Calculated properties

In experiments on BaAl2O4 (P63), the density is 3.99 g/cm³. Within r2SCAN, barium monoaluminate (space group P1) is found to have a density ρ of 4.11 g/cc and a cohesion energy of 6.25 eV per atom.
Within r²SCAN+U, Mn3Ag4O8 (space group R32) is found to have a density ρ of 6.63 g/cc and a decomposition energy ΔE_d (compound minus competing phases) of 26 meV/atom.
Ag2CaSi2 (space group P4/nmm) was studied in r2SCAN, where its density ρ equals 5.37 g/cc, its decomposition energy ΔE_d (compound minus competing phases) equals 157 meV/atom, its cohesion energy equals 3.58 eV per atom and its DOS at E_F equals 0.36 per eV per atom.
dithallium telluride (space group R-3m) was studied in HSE06+D3, where its density ρ equals 8.52 g/cc and its decomposition energy ΔE_d (compound minus competing phases) equals 51 meV/atom.
Measurements on Ti3SiC2 (P63/mmc) find a density of 4.5 g/cm³ (312 MAX phase). titanium silicocarbide MAX phase was studied in r2SCAN, where its density ρ equals 4.51 g/cc, its decomposition energy ΔE_d (compound minus competing phases) equals -10 meV/atom, its cohesion energy equals 6.58 eV per atom and its DOS at E_F equals 0.36 per eV per atom.
ScOF (space group P21/m) was studied in r2SCAN, where its density ρ equals 3.87 g/cc, its decomposition energy ΔE_d (compound minus competing phases) equals 30 meV/atom and its cohesion energy equals 6.63 eV per atom.
Sn2Ga2Ge (space group I-4) was studied in r²SCAN+rVV10, where its density ρ equals 5.46 g/cc, its decomposition energy ΔE_d (compound minus competing phases) equals 142 meV/atom, its cohesion energy equals 3.27 eV per atom and its DOS at E_F equals 0.46 per eV per atom.
Within r2SCAN, Mg2ZrH6 (space group P-3m1) (no spin) is found to have a density ρ of 3.03 g/cc, a cohesion energy of 2.92 eV per atom and a DOS at E_F of 0.085 per eV per atom.